Calculated properties

As measured, MgS (rock salt, Fm-3m) has a static permittivity of 11. We ran r2SCAN+D3(BJ)-ATM on wurtzite magnesium sulfide and found that its static permittivity is 6.
Measurements on unstrained Ba2ZnWO6 (Fm-3m) find a static permittivity of 29.1 (ceramic, at 6.8 GHz, sintered at 1330 C). When cubic double perovskite barium zinc tungstate (+2.4% strain along [110], no Poisson relaxation) is calculated with DFT-PBEsol, the static permittivity is 39.
When SnSi₄C₅ in I-4m2 (+5.4% shear, axes [100] and [001]) is calculated with DFT-r2SCAN, the static permittivity is 11.
We ran DFT-PBE on NaO in P-62m and found that its static permittivity is 6.
When GeSiO₄ in P2 (-0.5% axial strain in the [001] direction) is calculated with DFT-PBEsol, the static permittivity is 6.
We ran DFT-PBEsol on SnSiO₄ in F-43m and found that its static permittivity is 4.
When 2H-WSSe (+4.5% shear, axes [1-100] and [11-20]) is calculated with PBE+D3(BJ), the static permittivity is 13.
When ScAlGaN3 in P3m1 is calculated with DFT-PBEsol, the static permittivity is 38.
When GaInO₃ in R3c (-1.5% biaxial strain parallel to (0001)) is calculated with DFT-PBEsol, the static permittivity is 14.
We ran DFT-PBE on Al5GaN6 in P31m and found that its static permittivity is 9.
When Mg2SiGeO6 in R3 (+1.5% biaxial strain in the (0001) plane, other dimensions held) is calculated with DFT (LDA), the static permittivity is 10.
In the lab, BaS (Fm-3m) shows a static permittivity of 11.3. When BaS in P63/mmc (started as wurtzite) is calculated with DFT-PBEsol, the static permittivity is 9.
When unstrained MgO (cubic, Fm-3m) is measured, the static permittivity is 9.65 (298 K). When magnesium oxide in Fm-3m (+4.5% biaxial strain parallel to (111)) is calculated with DFT-PBEsol, the static permittivity is 13.
In experiments on unstrained Si3N4 (amorphous), the static permittivity is 7.5 (298 K). We ran DFT-PBE on willemite-II silicon nitride (+1.12% shear, axes [001] and [110]) and found that its static permittivity is 9.
We ran DFT-r2SCAN on SnSi₅Ge₆ in C2 (remark: doubtful) and found that its static permittivity is 14.
Measurements on GaN (F-43m) find a static permittivity of 9.4 (zincblende, 300 K). We ran DFT-PBE on zinc-blende gallium nitride and found that its static permittivity is 11.
Experimentally, unstrained MgF2 (P42/mnm) has a static permittivity of 5.5. We ran DFT-PBE on rutile-type magnesium fluoride (+3% equibiaxial strain in (001), other strain components zero) and found that its static permittivity is 6.
When aluminium chloride in C2/m (-2.25% biaxial strain parallel to (001)) is calculated with PBE+D3(BJ), the static permittivity is 6.
We ran DFT-PBEsol on KSrCO3F in P-6m2 (+0.75% uniaxial strain along [0001]) and found that its static permittivity is 12.
When TiHfPb₂O₆ in P4mm is calculated with DFT-PBEsol, the static permittivity is 154.
We ran DFT-PBEsol on scandium aluminate in R3c (-1.2% axial strain in the [0001] direction) and found that its static permittivity is 15.
When Cd₂MgSeTe₂ in Cm (+3% strain along [010], no Poisson relaxation) is calculated with DFT-PBEsol (remark: doubtful), the static permittivity is 11.
When AlGa₂N₃ in Imm2 (-1% axial strain in the [010] direction) is calculated with DFT-r2SCAN, the static permittivity is 9.
Experimentally, HgO (Pnma) has a static permittivity of 9.4 (yellow, 298 K, at 100 kHz). We ran PBE+D3(BJ) on montroydite (mercury(II) oxide) (remark: doubtful) and found that its static permittivity is 12.